DFT results

RPBE + transition-state theory with a kT/h prefactor gives a Si dangling bond (backed by three Si, a centre of the Pb family) near the interface of SiO<sub>2</sub>/Si(001) interface (model 3) (0.9 Å into the Si from interface 1, total charge 0, reaction: Si-F → bare Si + F in a nearby bond) (remark: one path at one site in one model; more than one step, with one saddle converged; a lower spin state wasn't relaxed; not checked against measurements) a log10 of the forward rate in s⁻¹ at 125 °C of -25.2, a log10 of the forward rate in s⁻¹ at 400 °C of -9.4, a log10 of the reverse rate per second at 125 °C of -1.8 and a log10 of the reverse rate per second at 400 °C of 4.5.
GGA-PBEsol gives Ba at a substitutional site in cubic diamond (carbon) (in the q = -2 charge state) (remark: from a small supercell, whose images affect the defect strongly) a distance between Ba and its 4 nearest C neighbours of 2.09 angstrom and a spring constant along the Ba–C axis for each of the 4 nearest C atoms of 20.3 eV/Å².
PBEsol on r2SCAN geometries gives Fe at the Al position in AlSc (space group Pm-3m, #221) a magnetic moment on the Fe atom of 0.92 μB.
PBEsol ΔSCF on r2SCAN+rVV10 geometries gives an N atom (in C8H20HfN2; bonded to 2 C and Hf; one of 2 alike) of the adsorbed product of the step O-H* + O-Hf(NEt2)3* → (O)2Hf(NEt2)2* + HNEt2 (earlier: Hf(NEt2)4 binds at O-H and loses NEt2 as HNEt2) on amorphous SiO<sub>2</sub> with a surface OH density of 4.1 nm⁻² (surface coverage 0.69 nm⁻²) (remark: not checked against measurements; one small patch, and a learned potential made the glass; the surface is metastable, as it has a lower form; the product may have lower forms) a core-level N 1s binding-energy shift relative to N bonded to 2 C and Hf in gaseous Hf(NEt2)4 of 0.13 eV.
r²SCAN predicts that an In atom (neighbours O at 2.05, 2.09, 2.13, 2.18, 2.30 and 2.36 Å; nearest metal Ga at 2.99 Å; 2.71 Å from the defect) at an O vacancy with one H 3.1 Å away (charge 0; as a hydroxyl; the missing O was bonded to 1 In and 2 Ga; the metals nearest to the vacant site are Ga at 1.5 Å, Ga at 1.5 Å, Ga at 3.0 Å, In at 3.0 Å and In at 3.4 Å) in In-Ga-O in the amorphous phase (In:Ga at. ratio 1:5) (remark: a learned potential made the glass; this form is never the stable one in HSE06) has a s-projected atomic spin population (PAW sphere) of 0.002 electrons, a p-orbital spin population in the atom's PAW sphere of 0.000 electrons and a n<sub>d</sub>↑ − n<sub>d</sub>↓ in the atom's PAW sphere of 0.001 electrons.
r2SCAN on r2SCAN+rVV10 geometries gives a surface Al atom (bonded to 6 Al, and to N of the adsorbate; 0.6 Å above the adsorbate-free surface's top heavy atom; one of 2 alike) beside intact adsorbed ZrCp(NMe2)3 on pristine aluminum (111) substrate (surface coverage 0.91 nm⁻²) (remark: partly dissociated, with a bond stretched by over 18%) an atoms-in-molecules (AIM) charge on Al in the ground state of 0.79 e and a net Bader charge of the core-ionized aluminum atom, core-hole charge included of -0.35 e.
RPBE on r2SCAN geometries predicts that Li migration by the vacancy mechanism in TaN (space group P-6m2) (on Ta's site, paired with a vacancy of Ta) (remark: not checked against measurements; a structure wasn't relaxed in its final electronic state; activation energies built on it missed their lab check) has a migration barrier within the (001) plane of 2.70 eV, an E<sub>m</sub> (3D), upper bound of 4.41 eV and a highest saddle-point energy for solute jumps, relative to the most stable solute–vacancy pair of 0.52 eV.
a collision-limit estimate on ωB97M(2)//PBE0-D3(BJ) gives the gas-phase reaction [GaMe2(OAc)]2 → 2 GaMe2(OAc) (remark: not checked against measurements; at the collision or kT/h limit) a log10(k∞,max/s⁻¹) at 400 °C of 13.1.
HSE06 on r2SCAN+rVV10 geometries predicts that polar o-HfO<sub>2</sub> (010) (bulk Pmn2_1, free-standing slab, 6 cation layers) (indexing cell 3.4 Å × 5.1 Å × 3.8 Å, H<sub>2</sub>O uptake of 1 per 26 Å² per side) (remark: not checked against measurements; sensitive to the arrangement of H; the k-mesh can miss a band edge) has an ionisation potential averaged over the two faces of 7.50 eV, an electron affinity averaged over both surfaces of 1.56 eV and a calculated VBM–CBM gap (counting any surface states) of 5.92 eV.
HSE06 gives N at the O position next to Y at the Hf position in hafnium zirconate (space group Pc, #7) (polar orthorhombic phase, Hf and Zr in alternate (001) planes, charge +3, spin 1/2, on the O site with 2 Hf and 1 Zr at a mean 2.11 Å, about C1 symmetry, nucleus: O with 2 Zr at 2.13 to 2.25 Å and 2 Hf at 2.13 to 2.34 Å, 2.53 Å from the atom with the most spin) a ¹⁷O hyperfine coupling (A<sub>xx</sub> + A<sub>yy</sub> + A<sub>zz</sub>)/3 of -3.82 MHz, a ¹⁷O dipolar hyperfine coupling T (A∥ = a<sub>iso</sub> + 2T) of -3.22 MHz, a ¹⁷O nuclear quadrupole coupling e²Qq/h of -1.39 MHz, an asymmetry parameter of the electric-field-gradient (EFG) tensor of 0.34, a site spin magnetisation (Voronoi-cell integration) of 0.017 electrons and a s-projected spin magnetization within the atom's PAW sphere of 0.001 electrons.
r2SCAN + one-dimensional multiphonon theory with HSE06 coupling gives Ge at the Si position next to Ge at the Si position in β-trisilicon tetranitride (μ<sub>tot</sub>(q = -1) = 1 μB, μ<sub>tot</sub>(q = -2) = 0 μB, q = -1 in a metastable atomic configuration) (remark: it has rearranged away from the named sites; one charge is never the lowest (negative U); such values missed their lab check badly, and real capture can be far faster) a direct nonradiative multiphonon electron capture cross section at T = 300 K, initial charge state -1 of 1e-19 cm².
optB88-vdW//rev-vdW-DF2 predicts that the SiH<sub>2</sub>Cl<sub>2</sub>* → SiH<sub>2</sub>Cl* + Cl* step on Si-terminated CoSi<sub>2</sub>(111) at a CO precoverage of 3.6 nm⁻² (cell cross-section 1.12 nm^2) (remark: not checked against measurements) has a ΔE<sub>rxn</sub> (species adsorbed separately) of -0.25 eV.
r2SCAN+rVV10//rev-vdW-DF2 predicts that the reaction AlH(EtCp)* → AlH* + (EtCp)* on Al/Ru-terminated RuAl(110) (remark: this method puts whole depositions too far uphill; an adsorbate's ring lies on the surface, and has nearly left its metal; the slab's lower magnetic state isn't used) has a ΔE<sub>rxn</sub> (species adsorbed separately) of -0.19 eV.
RPBE-D3(0) on r2SCAN+rVV10 geometries predicts that one Br atom on a suspended h-BN monolayer with a B-centred tetravacancy (the B and its three nearest neighbours removed) (remark: r2SCAN+rVV10 missed the one such barrier measured; bonds of the sheet break open; partly strain, at r2SCAN+rVV10's lattice constant) has a sheet-crossing barrier E<sub>b</sub> referenced to the landing site of 1.86 eV, a TS energy for crossing the sheet (free-atom reference) of 0.48 eV, a through-sheet TS energy relative to ½ Br<sub>2</sub> of 1.60 eV and a penetration TS energy referenced to an adatom on the defect-free sheet of 0.96 eV.
r2SCAN+rVV10 on rescaled r2SCAN geometries gives C bound to the W vacancy in tungsten mononitride (space group Pm-3m, #221) (C with 5 neighboring W, incl. vacancy formation, μ_C from CH<sub>4</sub> with H<sub>2</sub> released, μ_W from pure W) (remark: not checked against measurements) a solution energy E<sub>sol</sub> excluding zero-point energy of 4.58 eV and a solution energy including r2SCAN zero-point energy of 4.04 eV.
transition-state theory on rev-vdW-DF2//r2SCAN+rVV10 predicts that the reaction B(C2H5)3(g) → B(C2H5)2* + C2H5* (dissociative adsorption; B(C2H5)2 goes to the N atom and C2H5 to the Al atom) at two top atoms that face each other across a trough (bare Al and bare N) on clean (10-10) surface of AlN (slab area 1.23 nm² per cell) (remark: r2SCAN+rVV10 missed its lab check on barriers) has a log10 of the first-order rate constant in s⁻¹ for barrier crossing from the adsorbed state at 1100 °C of 12.3, a log10 of the first-order rate constant in s⁻¹ for barrier crossing from the adsorbed state at 1350 °C of 12.5 and a log10 of the first-order rate constant in s⁻¹ for barrier crossing from the adsorbed state at 1600 °C of 12.6.
GGA-PBEsol gives O diffusion along the coincidence interface of Ir(111) with O-terminated α-quartz SiO2(0001) (13:4 lattice match, 13.9° rotation, strains of -0.4% and -0.4% in SiO<sub>2</sub>) (remark: the same calculation in r2SCAN missed its lab check; an idealized interface; metastable, as the host can rebuild around the defect; may depend on the cell's width) a Q = E<sub>f</sub> + E<sub>m</sub> along [-101] (E<sub>f</sub> = 0 if no defect must form) of 1.17 eV, a Q = E<sub>f</sub> + E<sub>m</sub> along [1-21] (E<sub>f</sub> = 0 if no defect must form) of 1.17 eV, a change in diffusion activation energy from bulk to boundary (direction of lowest activation energy) of -1.48 eV and a difference between grain-boundary and bulk activation energies plus segregation energy (lowest-barrier direction) of -4.53 eV.
ωB97M(2) with measured sublimation enthalpies predicts that the deposition of solid Ru from RuF5 vapor and 5/6 equiv of gaseous Al(CH3)3 with 5/6 AlF3 and 5/2 CH3F as gaseous byproducts (remark: the same calculation in ωB97M-V missed its lab check) has a reaction enthalpy ΔH at T = 298 K of -7.32 eV.
optB88-vdW//rev-vdW-DF2 predicts that CH<sub>2</sub>CHCH<sub>2</sub>* → CH<sub>2</sub>CHCH* + H*, Al/Cu-terminated θ-CuAl<sub>2</sub>(101) (remark: the same calculation in rev-vdW-DF2 missed its lab check; the surface itself rearranges) has an energy barrier for the surface reaction from the adsorbed initial state of 1.29 eV.
r²SCAN predicts that the CsCl-type IrAl(110) / N-terminated rock-salt TaN(111) (7 atomic planes) / CsCl-type IrAl(110) junction (bottom-to-top order, 8:12:8 commensurate interface supercell (surface cells per layer), max. strain 3.2%, layer-to-layer twist of close-packed rows 7°, then 7°) (remark: an idealized interface; a layer is distorted or partly rebuilt) has an interlayer distance between TaN and the upper IrAl of 2.93 angstrom, a d<sub>min</sub>(N-Al) between the TaN and the top IrAl of 2.80 angstrom and a d<sub>min</sub>(N-Ir) between the TaN and the top IrAl of 3.37 angstrom.
r²SCAN gives a Zn atom (with a share of the trapped electrons; neighbours O at 2.03, 2.04 and 2.07 Å; nearest metal In at 2.64 Å; 5.49 Å from the defect) at interstitial H (charge -1; as a hydroxyl; nearest metals Ga at 2.6 Å, Ga at 2.7 Å, In at 2.9 Å, Ga at 3.0 Å and Ga at 3.4 Å) in amorphous InGaZnO4 (remark: not checked against measurements; a learned potential made the glass; metals trap two of the electrons, and in HSE06 such forms are almost never as stable as charge +1; includes a lasting rearrangement of the glass; without the cell's charged background, about 0.2 eV higher per unit of positive charge; with the core hole its sign may differ) a ΔE<sub>B</sub>(Zn 1s, initial state) with respect to the pristine-film Zn average of 0.95 eV and an initial-state Zn 1s core-level shift (CLS) from the same atom's binding energy in the pristine structure of 0.63 eV.
r²SCAN gives an O atom (bonded to 1 In, 1 Ga and 1 Zn; 2.70 Å from the defect) at an O vacancy holding two H (charge 0; as two H on metals; the missing O was bonded to 1 In, 1 Ga and 2 Zn; nearest metals Ga at 1.8 Å, Zn at 2.1 Å, In at 2.4 Å, Zn at 2.6 Å and Ga at 3.3 Å) in amorphous 1:1:4 indium-gallium-zinc oxide (remark: such values missed their lab check; a learned potential made the glass) a ¹⁷O NMR quadrupolar coupling parameter C_Q of 4.13 MHz and an EFG tensor asymmetry of 0.48.
r2SCAN ΔSCF on r2SCAN+rVV10 geometries predicts that a surface Si atom (bonded to 3 Si, and to N of the adsorbate; 0.4 Å below the adsorbate-free surface's top heavy atom; one of 2 alike) beside intact adsorbed Hf(NEtMe)4 on bare Si(100), with buckled dimers (p(2×2)) (coverage 0.42 per nm²) (remark: its lab check passed, but had no case like this) has a binding energy E<sub>b</sub> of the silicon 2p3/2 level with respect to the vacuum level of the surface without adsorbates (calibrated to one measured line) of 104.69 eV, a Si 2p3/2 chemical shift referenced to the substrate's own Si 2p3/2 line of 0.44 eV, an initial-state Si 2p3/2 chemical shift referenced to the substrate signal of 0.30 eV and a final-state contribution to the Si 2p3/2 core-level shift relative to the substrate peak of 0.14 eV.
r2SCAN+rVV10 gives MgCp2 adsorbed on GaN(0001), with OH on three in four of the top Ga atoms and H2O on the rest (intact molecule, surface coverage 0.95 nm^-2) (remark: partly dissociated, with a bond stretched by over 18%; the gap nearly closes, so it's sensitive to the cell and method; the slab has an unscreened polarization field; the surface is metastable, as it has a lower form; a bond of the surface opens) a shortest bond from adsorbate Mg to surface O of 2.04 angstrom, a largest Mg-C bond length change, adsorbed minus free molecule of 1.525 angstrom and a largest change in carbon-carbon bond length on adsorption of 0.024 angstrom.